Computed values

## Cs2LiScI6 in Fm-3m
r2SCAN+rVV10 results
formation energy: -1.59 eV/atom